DFT results

Formula, Space group, Case, Theory, Result
TiMoC, Cm, -, r²SCAN, bulk resistivity at room temperature 71 micro-ohm cm
Hf3TaO, Pm-3m, +3% uniaxial strain along [110], r²SCAN, minimum optical phonon frequency ω_min at the Γ point (imaginary modes negative) 102.2 cm-1
Sc3In2AlN6, P2/m, -, TASK, calculated Eg^dir 1.856 eV
Zr2W2C3, R-3m, -, MS-B86bl, density of states within about 0.2 eV of the Fermi energy 0.359 states/eV per atom
HfSc3In4, I4/mmm, -, PBEsol, B0 83 GPa
Fr2Na3Br2Cl3, Cm, -, r²SCAN, highest Γ-point phonon frequency of the simulation cell 197.7 cm-1; mixing enthalpy with respect to C2/m Fr2Na3Br5 and C2/m Fr2Na3Cl5 2.373 meV/atom
V5Cu, Cmmm, -, HSE06, ΔEf 0.1 eV atom⁻¹
Na6OSe2, P-3m1, on the lattice of Na6OTe2, r²SCAN+D4, "minimum optical phonon frequency ω_min at the Γ point (imaginary modes negative) -65.28 cm-1; relative permittivity εr (electronic contribution, averaged over directions) 3.984; long-wavelength refractive index n∞ averaged over polarisation directions 1.996"
AlGaN2, P-4m2, 2 + 2 superlattice, r²SCAN, ρ_calc 4.745 g cm⁻³; nearest-neighbor distance averaged over all atoms 1.912 Å; cell parameter a 3.140 Å; unit-cell edge length c 8.854 Å; avg. distance from Al to its 4 NNs 1.896 Å; avg. distance from Ga to its 4 NNs 1.946 Å
AuCuGa2Se4, I-42m, -, HSE06, calculated band gap 0.5 eV
Ta2TiVN4, P4mm, -, PBEsol, cell volume per atom 10 A^3/atom
Ta2CO, P3m1, on the lattice of Ta2CN, PBEsol, in-plane ρ0 × λ (⊥ c) 39.63 10⁻¹⁶ Ω m²; ρλ along the c-axis 53.46 10⁻¹⁶ Ω m²